With r2SCAN, we obtain for YCo2B2 [I4/mmm] a density of states N(E) averaged over approximately EF ± 0.4 eV of 0.345 states/eV per atom.
With vdW-DF-cx, we obtain for TaZrS4 [P2/m, No. 10] a density of states N(E) averaged over approximately EF ± 0.4 eV of 0.352 states/eV per atom.
With revPBE, we obtain for In3Sn [I4/mmm, No. 139] (remark: doubtful) a density of states N(E) averaged over approximately EF ± 0.4 eV of 0.473 states/eV per atom.
Calculations on substitutional chlorine on the selenium site (site 4 of 5) in Pt3SSe5 [P3m1, No. 156] (dopant: Cl, 20%) with vdW-DF-cx yield a density of states N(E) averaged over approximately EF ± 0.4 eV of 0.438 states/eV per atom.
With PBEsol, we obtain for C15 HfW2 [Fd-3m, No. 227] a density of states N(E) averaged over approximately EF ± 0.4 eV of 0.448 states/eV per atom.
With RPBE, we obtain for indium at a substitutional site in Ni (dopant: In, 12.5%) a density of states N(E) averaged over approximately EF ± 0.4 eV of 1.337 states/eV per atom, a spin polarization ratio near the Fermi energy of -53.29 % and a maximum site-projected spin moment of 0.686 μ_B.
With PBE, we obtain for substitutional carbon on the nitrogen site (site 1 of 4) in CrMoN2 [P3m1, No. 156] (dopant: C, 6.25%) (remark: doubtful) a density of states N(E) averaged over approximately EF ± 0.4 eV of 0.562 states/eV per atom.
Calculations on ordered FeSn0.5Ge0.5 [P-6m2, No. 187] with vdW-DF-C09 yield a density of states N(E) averaged over approximately EF ± 0.4 eV of 0.839 states/eV per atom, a spin polarization ratio near the Fermi energy of -39.70 % and a maximum site-projected spin moment of 1.561 μ_B.
Calculations on Li3Au [Fm-3m] with rSCAN yield a density of states N(E) averaged over approximately EF ± 0.4 eV of 0.314 states/eV per atom.
With LDA, we obtain for MoVTe4 [P-6m2, No. 187] a density of states N(E) averaged over approximately EF ± 0.4 eV of 0.386 states/eV per atom, a spin polarization ratio near the Fermi energy of -16.16 % and a maximum site-projected spin moment of 0.809 μ_B.
With PW91, we obtain for Ge substituting for Si (6-fold site) in NbReSi [P-62m] (16.7% Ge) a density of states N(E) averaged over approximately EF ± 0.4 eV of 0.608 states/eV per atom.
With r2SCAN+D4, we obtain for CaIn2Si2 [P4mm, No. 99] a density of states N(E) averaged over approximately EF ± 0.4 eV of 0.152 states/eV per atom.